First-principles data

1. amorphous Ga₂O₃, Ga atom (bonded to 4 O at 1.78 to 1.89 Å), melt-quench model no. 5, without defects: LAK on r²SCAN geometries (remark: such values missed their lab check; a learned potential made the glass) ⁷¹Ga C_Q -22.2 MHz
2. amorphous GaZnO_x (Ga/Zn = 1/2), Ga atom (with a share of the trapped electrons; neighbours O at 1.88, 2.06, 2.07 and 2.12 Å; nearest metal Zn at 2.47 Å; 1.58 Å from the defect) at an O vacancy (charge 0; the missing O was bonded to 1 Ga and 2 Zn; nearest metals Zn at 1.3 Å, Ga at 1.6 Å, Zn at 2.2 Å, Zn at 3.4 Å and Ga at 3.4 Å): LAK on r²SCAN geometries (remark: such values missed their lab check; a learned potential made the glass) ⁷¹Ga C_Q -23.1 MHz, quadrupolar asymmetry parameter η_Q 0.55
3. amorphous GaZnO_x (Ga/Zn = 1/5), Ga atom (neighbours O at 1.81, 1.83 and 1.86 Å; H at 1.64 Å; nearest metal Zn at 2.88 Å; 1.64 Å from the defect) at an O vacancy holding two H (charge +2; as one H on metal and a hydroxyl; the missing O was bonded to 1 Ga and 3 Zn; nearest metals Ga at 1.7 Å, Zn at 2.1 Å, Zn at 2.1 Å, Zn at 2.3 Å and Zn at 3.4 Å): HSE06 on r²SCAN geometries (remark: such values missed their lab check; a learned potential made the glass) ⁷¹Ga C_Q 11.4 MHz, quadrupolar asymmetry parameter η_Q 0.37
4. amorphous InGaO_x (In/Ga = 2/1), Ga atom (with a share of the trapped electrons; neighbours O at 1.88, 1.94 and 1.95 Å; nearest metal In at 2.73 Å; 1.62 Å from the defect) at an O vacancy holding one H (charge -1; as H on metal; the missing O was bonded to 2 In and 1 Ga; nearest metals Ga at 1.6 Å, In at 1.9 Å, In at 2.4 Å, In at 3.1 Å and Ga at 3.1 Å): LAK on r²SCAN geometries (remark: such values missed their lab check; a learned potential made the glass; metals trap two of the electrons, and in HSE06 such forms are almost never as stable as charge +1) ⁷¹Ga C_Q -24.3 MHz, quadrupolar asymmetry parameter η_Q 0.16
5. amorphous oxide with a metal composition of In:Ga:Zn = 1:2:1, Ga atom (bonded to 4 O; 2.95 Å from the defect) at an O vacancy holding two H (charge +2; as one H on metal and a hydroxyl; the missing O was bonded to 2 Ga and 1 Zn; nearest metals Ga at 1.6 Å, Zn at 2.7 Å, Ga at 2.8 Å, Ga at 2.8 Å and Ga at 3.1 Å): HSE06 on r²SCAN geometries (remark: such values missed their lab check; a learned potential made the glass) ⁷¹Ga C_Q 11.5 MHz
6. amorphous oxide with a metal composition of In:Ga:Zn = 1:3:2, Ga atom (bonded to 4 O; 2.93 Å from the defect) at interstitial H (charge -1; as H on metal; nearest metals Zn at 1.8 Å, In at 2.0 Å, Zn at 2.6 Å, Ga at 2.8 Å and Ga at 2.9 Å): HSE06 on r²SCAN geometries (remark: such values missed their lab check; a learned potential made the glass; usually not the lowest form at this charge) ⁷¹Ga C_Q 12.2 MHz
7. amorphous InGaZnO4 of low density (5.53 g/cm³), Ga atom (bonded to 4 O; 3.66 Å from the defect) (the higher in coupling of 2 such) at an O vacancy with one H 4.3 Å away (charge +1; as H on metal; the missing O was bonded to 3 Ga and 1 Zn; the metals nearest to the vacant site are Ga at 2.1 Å, Zn at 2.2 Å, Ga at 2.4 Å, Ga at 2.5 Å and Ga at 3.1 Å): HSE06 on r²SCAN geometries (remark: such values missed their lab check; a learned potential made the glass; the structure isn't a minimum in HSE06) ⁷¹Ga C_Q -17.7 MHz
8. amorphous InGaO_x (In/Ga = 1/5), Ga atom (bonded to 5 O at 1.86 to 2.17 Å), melt-quench model no. 4, without defects: r²SCAN with semicore states (remark: such values missed their lab check; a learned potential made the glass) ⁷¹Ga C_Q 37.1 MHz
9. amorphous In-Ga-Zn oxide (In:Ga:Zn = 2:1:1), Ga atom (bonded to 4 O; 2.71 Å from the defect) at interstitial H (charge -1; as H on metal; nearest metals Ga at 1.6 Å, In at 2.6 Å, Ga at 2.7 Å, Zn at 2.7 Å and Ga at 2.8 Å): r2SCAN (remark: such values missed their lab check; a learned potential made the glass; usually not the lowest form at this charge) ⁷¹Ga C_Q 23.1 MHz, quadrupolar asymmetry parameter η_Q 0.89
10. amorphous oxide with a metal composition of In:Ga:Zn = 2:3:1, Ga atom (bonded to 5 O; 3.91 Å from the defect) at an O vacancy holding two H (charge +2; as one H on metal and a hydroxyl; the missing O was bonded to 1 In, 2 Ga and 1 Zn; nearest metals Ga at 1.8 Å, Ga at 2.3 Å, In at 2.4 Å, Zn at 2.8 Å and Ga at 3.4 Å): HSE06 on r²SCAN geometries (remark: such values missed their lab check; a learned potential made the glass) ⁷¹Ga C_Q -13.2 MHz
11. amorphous GaZnO_x (Ga/Zn = 1/1), Ga atom (bonded to 4 O; to 5 O without the defect; 3.58 Å from the defect) at an O vacancy holding one H (charge +1; as H on metal; the missing O was bonded to 1 Ga and 3 Zn; nearest metals Zn at 1.7 Å, Zn at 2.0 Å, Ga at 2.1 Å, Zn at 2.9 Å and Ga at 3.4 Å): HSE06 on r²SCAN geometries (remark: such values missed their lab check; a learned potential made the glass) ⁷¹Ga C_Q -22.2 MHz
12. amorphous oxide with a metal composition of In:Ga:Zn = 1:4:1, Ga atom (bonded to 4 O; 3.79 Å from the defect) at an O vacancy (charge 0; the missing O was bonded to 3 In and 1 Ga; nearest metals Ga at 1.6 Å, In at 1.8 Å, In at 2.6 Å, In at 2.7 Å and Ga at 3.2 Å): r2SCAN (remark: such values missed their lab check; a learned potential made the glass) ⁷¹Ga C_Q 15.7 MHz, quadrupolar asymmetry parameter η_Q 0.34
13. amorphous GaZnO_x (Ga/Zn = 5/1), Ga atom (bonded to 4 O at 1.84 to 1.89 Å) (the lower in coupling of 2 such), melt-quench model no. 7, without defects: LAK on r²SCAN geometries (remark: such values missed their lab check; a learned potential made the glass) ⁷¹Ga C_Q -15.0 MHz
14. amorphous In-Ga oxide (In:Ga = 1:2), Ga atom (bonded to 4 O; 3.75 Å from the defect) at an O vacancy (charge +2; the missing O was bonded to 2 In and 1 Ga; nearest metals Ga at 2.0 Å, In at 2.1 Å, In at 2.5 Å, In at 3.0 Å and In at 3.2 Å): r2SCAN (remark: such values missed their lab check; a learned potential made the glass; the sign means little, as η is near 1) ⁷¹Ga C_Q -17.7 MHz, quadrupolar asymmetry parameter η_Q 0.91
15. amorphous InGaO_x (In/Ga = 3/1), Ga atom (bonded to 5 O at 1.86 to 2.03 Å), melt-quench model no. 7, without defects: r²SCAN with semicore states (remark: such values missed their lab check; a learned potential made the glass) ⁷¹Ga C_Q 26.1 MHz
16. amorphous Ga-Zn oxide (Ga:Zn = 2:1), Ga atom (bonded to 4 O; 3.19 Å from the defect) at interstitial H (charge -1; as H on metal; nearest metals Ga at 1.5 Å, Ga at 2.5 Å, Ga at 2.8 Å, Ga at 3.0 Å and Ga at 3.1 Å): HSE06 on r²SCAN geometries (remark: such values missed their lab check; a learned potential made the glass; usually not the lowest form at this charge; the sign means little, as η is near 1) ⁷¹Ga C_Q 12.5 MHz